Calculated properties

[LAK + Landauer transport] Zn at the symmetric tilt GB in hcp Ru with boundary plane (10-12) and tilt axis [1-210], substituting for Ru, 1.46 solute atoms per nm² (remark: the same calculation in r2SCAN missed its lab check on pure metals' clean boundaries; may not be converged): change in specific resistance relative to the clean grain boundary = 0.011 fΩ m², resistance–area product (RA) = 0.561 fΩ m², mean reflection coefficient for electrons = 49.5 %, Landauer–Büttiker conductance per unit area = 0.8828 ×10¹⁵ S/m²
[LDA + Landauer transport] Ru-site Mn in the Σ5 (310)/[001] symmetric tilt GB of RuAl with the CsCl structure, 1.18 solute atoms per nm² (remark: the same calculation in r2SCAN missed its lab check on pure metals' clean boundaries; what a magnetic solute adds depends strongly on the functional; may not be converged): change in specific resistance relative to the clean grain boundary = -0.14 fΩ m², resistance–area product (RA) = 2.08 fΩ m², mean reflection coefficient for electrons = 73.2 %, Landauer–Büttiker conductance per unit area = 0.3514 ×10¹⁵ S/m²
[r2SCAN + Landauer transport] P impurity in a Σ13 [001](510) symmetric tilt boundary of BCC Mo, interstitial, 3.95 solute atoms per nm² (remark: this method missed its lab check on pure metals' clean boundaries; may not be converged): change in specific resistance relative to the clean grain boundary = 0.321 fΩ m², resistance–area product (RA) = 0.909 fΩ m², mean reflection coefficient for electrons = 52.9 %, Landauer–Büttiker conductance per unit area = 0.5819 ×10¹⁵ S/m²
[LAK + Landauer transport] interstitial H at the Σ3 (111)[1-10] symmetric tilt grain boundary in CsCl-type NiAl, 7.04 solute atoms per nm² (remark: the same calculation in r2SCAN missed its lab check on pure metals' clean boundaries; may not be converged): change in specific resistance relative to the clean grain boundary = 0.078 fΩ m², resistance–area product (RA) = 0.796 fΩ m², mean reflection coefficient for electrons = 46.2 %, Landauer–Büttiker conductance per unit area = 0.5801 ×10¹⁵ S/m²
[LDA + Landauer transport] Ru-decorated Σ5(001) twist GB in fcc-Cu, substituting for Cu, 3.13 solute atoms per nm² (remark: the same calculation in r2SCAN missed its lab check on pure metals' clean boundaries; what a magnetic solute adds depends strongly on the functional; the functionals differ on the solute's moment; may not be converged; its magnetic state is unsure): change in specific resistance relative to the clean grain boundary = 0.456 fΩ m², resistance–area product (RA) = 0.616 fΩ m², mean reflection coefficient for electrons = 40.6 %, Landauer–Büttiker conductance per unit area = 0.6593 ×10¹⁵ S/m²